First-principles data

a mean-field microkinetic model on rev-vdW-DF2 (worse than guessing on published processes) predicts that the thermal ALD process for TaSi2 with TaCl5 as the first precursor and Si2H6 as the second reactant on Si-terminated TaSi2(10-12) (doses: 10 Pa for 2 s then 100 Pa for 10 s, with 5 s purges) (remark: this model missed its lab check; some by-products' volatility is assumed; saturation is unsure, as dense layers rebuild the surface; self-limited growth; the amount may depend on the film's assumed reach) has a net Si growth per cycle at 400 °C of 6.4 atoms/nm² and a net Ta growth per cycle at 400 °C of 3.2 atoms/nm².

a mean-field microkinetic model on rev-vdW-DF2 (worse than guessing on published processes) gives thermal ALD of TiSi2 on Si-terminated C54-TiSi2(111) from Ti(N(CH3)2)2Cl2, then Si2H6 (doses: 10 Pa for 2 s then 100 Pa for 10 s, with 5 s purges) (remark: this model missed its lab check; growth from the precursor alone may be false; the model has no sink for the precursor's carbon, so any that stays limits growth; some by-products' volatility is assumed; saturation is unsure, as dense layers rebuild the surface; no growth of TiSi2, with solid SiC favoured; that may be false, as this functional puts deposition too far uphill) a net Si growth per cycle at 100 °C of 0.00 atoms/nm², a net Ti growth per cycle at 100 °C of 0.00 atoms/nm², a net Si growth per cycle at 200 °C of 0.00 atoms/nm² and a net Ti growth per cycle at 200 °C of 0.00 atoms/nm².

a mean-field microkinetic model on optB88-vdW//rev-vdW-DF2 (worse than guessing on published processes) gives thermal ALD of WSi2 on Si-terminated tetragonal WSi2(112) from W((CH3)3CN)2(N(CH3)2)2, then SiH2I2 (doses: 10 Pa for 2 s then 100 Pa for 10 s, with 5 s purges) (remark: this model missed its lab check; growth from the precursor alone may be false; the model has no sink for the precursor's carbon, so any that stays limits growth; saturation is unsure, as dense layers rebuild the surface; no growth of WSi2, with solid Si3N4 favoured; that may be false, as this functional puts deposition too far uphill; not yet steady) a net Si growth per cycle at 300 °C of 0.019 atoms/nm² and a net W growth per cycle at 300 °C of 0.0094 atoms/nm².